indium gallium oxide (amorphous, 1 In per 1 Ga), Ga atom (neighbours O at 1.83, 1.86 and 1.89 Å; H at 1.58 Å; nearest metal Ga at 2.90 Å; 1.58 Å from the defect) at an O vacancy holding two H (charge +2; as one H on metal and a hydroxyl; the missing O was bonded to 1 In and 2 Ga; nearest metals Ga at 1.6 Å, In at 2.1 Å, Ga at 2.7 Å, Ga at 3.0 Å and In at 3.2 Å)
functional: HSE06 on r2SCAN geometries
remark: such values missed their lab check; a learned potential made the glass; the sign means little, as η is near 1
quadrupole coupling C_Q of ⁷¹Ga: -14.2 MHz
field-gradient asymmetry η: 0.92

bare Cu(111), reacted Ge2H6 (split into Ge2H5 (on Cu) and H (on Cu)), coverage 1.14 per nm²
functional: r2SCAN on r2SCAN+rVV10 geometries
remark: other products may be lower
work function with the adsorbate: 4.38 eV

elementary step NH(ads) + O(ads) → OH(ads) + N(ads) on Ir(111)
functional: RPBE//rev-vdW-DF2
remark: not checked against measurements
reaction energy (each species adsorbed separately): 0.43 eV

a-SiO2 with a surface OH coverage of 4.1 per nm², reaction O-H* + HfCl4 → O-HfCl3* + HCl at a full inhibitor layer of tris(dimethylamino)(methyl)silane (bound by SiMe(NMe2)3 + H* → SiC5H15N2* + C2H7N; 1.4 per nm²), less one molecule per cell,, 1.45 nm² slab cell, gas phase at 10 Pa
functional: transition-state theory on HSE06-D3(BJ)//r2SCAN+rVV10
remark: not checked against measurements; one patch of a glass that a learned potential made; the slab has a lower form; with estimated vibrations
log10 of the net rate per site in s⁻¹, ignoring competing reactions (150 °C): 4.1
log10 of the net rate per site in s⁻¹, ignoring competing reactions (250 °C): 4.1
log10 of the net rate per site in s⁻¹, ignoring competing reactions (350 °C): 4.1

4H-SiC(000-1) with hydrogen surface termination, neutral S atom on C's site, cell area 0.98 nm²
functional: HSE06-D3(BJ)//r2SCAN+rVV10
remark: r2SCAN+rVV10 missed its lab check; other bonds change too; the dopant has lost some of that site's bonds
segregation energy from the fifth atomic layer to the top atomic layer (negative if favourable): -1.47 eV

monoclinic HfO2, C-H pair (C(O)–H(i)), O site in a shell of 3 Hf, mean radius 2.08 Å, charge states +1 and 0 with net moments of 0 μB and 1 μB respectively
functional: HISS
remark: it has rearranged away from the named sites; a lower electronic state was found; one charge is never the lowest (negative U); other motions may carry the capture; the carrier changes its orbital on the way; one vibration describes it poorly; the host also self-traps holes; from an extrapolated curve; such barriers missed their lab check, and real ones can be far lower
Marcus capture barrier (hole capture at charge 0): 0.02 eV

In-Lu co-doped wurtzite AlN with 8.33% In and 8.33% Lu on the cation sites, fully relaxed Al40In4Lu4N48 supercell, one special quasi-random structure
functional: r2SCAN+rVV10
mean Born effective charge of N (perpendicular to c): -2.60 e
mean Born effective charge of N (along c): -2.75 e

Al2SiO5 with an amorphous structure, one H2O molecule
functional: transition-state theory on rev-vdW-DF2 on r2SCAN+rVV10 geometries
remark: not checked against measurements; a learned potential made the glass; may hold only below about 10^-7 Pa; for the intact gas, which may also react with the glass; uncertain by an order of magnitude or more; a real film may be far more permeable; in some cells a lower path may be missing, or one of the path's saddles is unconfirmed, so the barrier may be too low
log10 of the permeability in mol/(m s Pa) (dilute gas, 25 °C, median over 5 cells): -33.9